PBEsol on HSE06 bands predicts that electrons in Al<sub>2</sub>ZnO<sub>4</sub> spinel has a total density-of-states effective mass at 300 K of 0.37 m₀, an effective DOS N<sub>eff</sub> (T = 300 K) of 0.57 ×10¹⁹ per cm³, a calculated Seebeck coefficient S at 300 K and 1 × 10¹⁸ cm⁻³ of -320 μV/K, a modeled maximum power factor at 300 K of 7.1 μW/(cm K²), an ε<sub>∞</sub> of 3.10 and a static dielectric constant of 8.4.

PBEsol on HSE06 bands gives electrons in ordered AlSb<sub>0.25</sub>As<sub>0.75</sub> [P-43m, No. 215] a total density-of-states effective mass at 300 K of 0.21 m₀, an effective DOS N<sub>eff</sub> (T = 300 K) of 0.24 ×10¹⁹ per cm³, a calculated Seebeck coefficient S at 300 K and 1 × 10¹⁸ cm⁻³ of -240 μV/K, a modeled maximum power factor at 300 K of 12 μW/(cm K²), an ε<sub>∞</sub> of 9.00 and a static dielectric constant of 10.8.

PBEsol on HSE06 bands+SOC predicts that holes in ordered Hf<sub>0.5</sub>Zr<sub>0.5</sub>O<sub>2</sub> [P2<sub>1</sub>, No. 4] has a total density-of-states effective mass at 300 K of 2.6 m₀, an effective DOS N<sub>eff</sub> (T = 300 K) of 10 ×10¹⁹ per cm³, a calculated Seebeck coefficient S at 300 K and 1 × 10¹⁸ cm⁻³ of 560 μV/K, a modeled maximum power factor at 300 K of 3.5 μW/(cm K²), an ε<sub>∞</sub> of 4.60 and a static dielectric constant of 24.9.

PBEsol on HSE06 bands+SOC predicts that holes in silver cadmium indium sulfide (AgCd<sub>2</sub>InS<sub>4</sub>) [I-42m, No. 121] has a total density-of-states effective mass at 300 K of 0.97 m₀, an effective DOS N<sub>eff</sub> (T = 300 K) of 2.4 ×10¹⁹ per cm³, a calculated Seebeck coefficient S at 300 K and 1 × 10¹⁸ cm⁻³ of 470 μV/K, a modeled maximum power factor at 300 K of 6.8 μW/(cm K²), an ε<sub>∞</sub> of 5.80 and a static dielectric constant of 9.2.

PBEsol on HSE06 bands predicts that holes in gallium sulfide (GaS) [R-3m, No. 166] has a total density-of-states effective mass at 300 K of 1.1 m₀, an effective DOS N<sub>eff</sub> (T = 300 K) of 2.7 ×10¹⁹ per cm³, a calculated Seebeck coefficient S at 300 K and 1 × 10¹⁸ cm⁻³ of 440 μV/K, a modeled maximum power factor at 300 K of 7.3 μW/(cm K²), an ε<sub>∞</sub> of 5.70 and a static dielectric constant of 8.0.

PBEsol on HSE06 bands+SOC predicts that holes in chalcopyrite-type ZnSiP<sub>2</sub> (remark: The power factor isn't converged with the carriers' mesh of wavevectors) has a total density-of-states effective mass at 300 K of 0.50 m₀, an effective DOS N<sub>eff</sub> (T = 300 K) of 0.90 ×10¹⁹ per cm³, a calculated Seebeck coefficient S at 300 K and 1 × 10¹⁸ cm⁻³ of 380 μV/K, a modeled maximum power factor at 300 K of 22 μW/(cm K²), an ε<sub>∞</sub> of 9.40 and a static dielectric constant of 11.1.

PBEsol on HSE06 bands+SOC predicts that holes in CdZn7Se8 [F-43m] has a total density-of-states effective mass at 300 K of 1.1 m₀, an effective DOS N<sub>eff</sub> (T = 300 K) of 2.9 ×10¹⁹ per cm³, a calculated Seebeck coefficient S at 300 K and 1 × 10¹⁸ cm⁻³ of 460 μV/K, a modeled maximum power factor at 300 K of 9.5 μW/(cm K²), an ε<sub>∞</sub> of 6.20 and a static dielectric constant of 9.5.

PBEsol on HSE06 bands predicts that electrons in 1T-ZrS2 [P-3m1] has a total density-of-states effective mass at 300 K of 2.1 m₀, an effective DOS N<sub>eff</sub> (T = 300 K) of 7.5 ×10¹⁹ per cm³, a calculated Seebeck coefficient S at 300 K and 1 × 10¹⁸ cm⁻³ of -530 μV/K, a modeled maximum power factor at 300 K of 9.5 μW/(cm K²), an ε<sub>∞</sub> of 8.20 and a static dielectric constant of 37.3.

PBEsol on HSE06 bands+SOC predicts that holes in CdZnTe2 [P-4m2] has a total density-of-states effective mass at 300 K of 0.38 m₀, an effective DOS N<sub>eff</sub> (T = 300 K) of 0.60 ×10¹⁹ per cm³, a calculated Seebeck coefficient S at 300 K and 1 × 10¹⁸ cm⁻³ of 380 μV/K, a modeled maximum power factor at 300 K of 9.9 μW/(cm K²), an ε<sub>∞</sub> of 7.30 and a static dielectric constant of 10.1.

PBEsol on HSE06 bands+SOC gives holes in gallium nitride (GaN) a total density-of-states effective mass at 300 K of 2.1 m₀, an effective DOS N<sub>eff</sub> (T = 300 K) of 7.5 ×10¹⁹ per cm³, a calculated Seebeck coefficient S at 300 K and 1 × 10¹⁸ cm⁻³ of 560 μV/K, a modeled maximum power factor at 300 K of 29 μW/(cm K²), an ε<sub>∞</sub> of 5.20 and a static dielectric constant of 9.8.

PBEsol on HSE06 bands+SOC predicts that holes in γ-InSe [R3m] has a total density-of-states effective mass at 300 K of 0.58 m₀, an effective DOS N<sub>eff</sub> (T = 300 K) of 1.1 ×10¹⁹ per cm³, a calculated Seebeck coefficient S at 300 K and 1 × 10¹⁸ cm⁻³ of 390 μV/K, a modeled maximum power factor at 300 K of 8.9 μW/(cm K²), an ε<sub>∞</sub> of 7.10 and a static dielectric constant of 9.6.

PBEsol on HSE06 bands+SOC gives holes in ordered In<sub>0.5</sub>Al<sub>0.5</sub>N [Pmc2<sub>1</sub>, No. 26] a total density-of-states effective mass at 300 K of 1.9 m₀, an effective DOS N<sub>eff</sub> (T = 300 K) of 6.6 ×10¹⁹ per cm³, a calculated Seebeck coefficient S at 300 K and 1 × 10¹⁸ cm⁻³ of 530 μV/K, a modeled maximum power factor at 300 K of 13 μW/(cm K²), an ε<sub>∞</sub> of 5.20 and a static dielectric constant of 9.9.